First-principles data

With PET-OMat-S (machine-learned potential), we obtain for Ti4RuCoCu2 [P4mm, tetragonal] a lowest Γ-point phonon frequency excluding acoustic modes (imaginary reported as negative) of 81.11 cm^-1.
With MACE-MPA-0 (machine-learned potential), we obtain for Zr3AuC [Cmcm, orthorhombic] a lowest Γ-point phonon frequency excluding acoustic modes (imaginary reported as negative) of 70.18 cm^-1.
Calculations on ZrTiSi [I4/mmm, tetragonal] with PET-OMAD-S (machine-learned potential) yield a lowest Γ-point phonon frequency excluding acoustic modes (imaginary reported as negative) of 133.5 cm^-1.
With r²SCAN, we obtain for FeNi5 [P4/mmm, tetragonal] a lowest Γ-point phonon frequency excluding acoustic modes (imaginary reported as negative) of 108.5 cm^-1.
Calculations on YbHg2 [P6/mmm, hexagonal] with PET-OMat-S (machine-learned potential) yield a lowest Γ-point phonon frequency excluding acoustic modes (imaginary reported as negative) of 11.18 cm^-1.
With MACE-MPA-0 (machine-learned potential), we obtain for V3Ag2 [I4/mmm, tetragonal] (remark: doubtful: it relaxed to a cell whose proportions differ from the given one's by over 8%) a lowest Γ-point phonon frequency excluding acoustic modes (imaginary reported as negative) of 73.49 cm^-1.
With PBEsol, we obtain for Ca3SeC3 [P-6m2, hexagonal] a lowest Γ-point phonon frequency excluding acoustic modes (imaginary reported as negative) of 77.48 cm^-1.
Calculations on Co3Pt2Ni4 [C2/m] with PBEsol yield a lowest Γ-point phonon frequency excluding acoustic modes (imaginary reported as negative) of 93.47 cm^-1.
Calculations on MgPd6Zn5 [Cmmm, orthorhombic] with PBEsol yield a lowest Γ-point phonon frequency excluding acoustic modes (imaginary reported as negative) of 96.88 cm^-1.
Calculations on ZrV3C4 [R-3m, rhombohedral] with PBEsol yield a lowest Γ-point phonon frequency excluding acoustic modes (imaginary reported as negative) of 152.3 cm^-1.
Calculations on Co2Pt2Ni7 [C2/m, monoclinic] with PBEsol yield a lowest Γ-point phonon frequency excluding acoustic modes (imaginary reported as negative) of 94.78 cm^-1.
Calculations on CoCuSn6 [R-3, rhombohedral] with PET-OMat-S (machine-learned potential) yield a lowest Γ-point phonon frequency excluding acoustic modes (imaginary reported as negative) of 36.83 cm^-1.
With PET-OMAD-S (machine-learned potential), we obtain for Rb2K2BeAs2 [R-3m, rhombohedral] a lowest Γ-point phonon frequency excluding acoustic modes (imaginary reported as negative) of 32.44 cm^-1.
With EAM (force field), we obtain for Zr4Ag3 [I4/mmm] a lowest Γ-point phonon frequency excluding acoustic modes (imaginary reported as negative) of 69.43 cm^-1.
With PBEsol, we obtain for La6NSe3S2 [C2/m] a lowest Γ-point phonon frequency excluding acoustic modes (imaginary reported as negative) of 71.22 cm^-1.
With PBEsol, we obtain for NiAuSn6 [R-3, rhombohedral] a lowest Γ-point phonon frequency excluding acoustic modes (imaginary reported as negative) of 34.10 cm^-1.